DFT results

1. Ti4Fe3Cu in P4/mmm, No. 123: r2SCAN magnon bandwidth 481 meV
2. δ-erbium sesquisulfide: r2SCAN0 energy of formation -2.49 eV per atom
3. La2OCl3 in C2/m, No. 12: r2SCAN+rVV10 shifted to the HSE06 gap direct absorption at 589 nm 11 per μm
4. C11H7AuIN in P-1, No. 2, 197Au Mössbauer spectrum: r2SCAN+rVV10 quadrupole splitting (Au) -6.67 mm/s, field gradient Vzz (Au) -62.8 ×10²¹ V/m², field gradient's asymmetry (Au) 0.05
5. Fe5Ni4Cu in P-1, No. 2: r2SCAN + spin-orbit coupling orbital moments (spins along [0.20 1 0.21], Cu) 0.006 μB, orbital moments (spins along [0.54 −0.74 1], Cu) 0.008 μB
6. TiMnSi in P-62m, No. 189: r2SCAN Curie Weiss temperature 458 K
7. CsGdHgS3 in Cmcm, No. 63: r2SCAN+rVV10 field gradient Vzz (Hg) -25.5 ×10²¹ V/m², field gradient's asymmetry (Hg) 0.17, quadrupole coupling size (Hg) 239 MHz, highest NQR line (Hg) 120 MHz
8. Na2MgPdH6 in P4/mmm, No. 123: r2SCAN daylight through a 10 nm film 76 %
9. FePO4 in P6422: r2SCAN + spin-orbit coupling orbital moments (spins along c, Fe) 0.014 μB, orbital moments (spins along a, Fe) 0.014 μB
10. MnSeO4·H2O in C2/c, at 300 K: r2SCAN+U frequency below which heat is carried in 100 nm grains (90%) 196 cm-1
11. ZrHg2In in P4/mmm, No. 123: r2SCAN quadrupole coupling size (Hg) 223 MHz, highest NQR line (Hg) 112 MHz
12. LaIrAuAl5 in Imm2, No. 44, 197Au Mössbauer spectrum: r2SCAN quadrupole splitting (Au) -0.42 mm/s, field gradient Vzz (Au) -3.92 ×10²¹ V/m², field gradient's asymmetry (Au) 0.27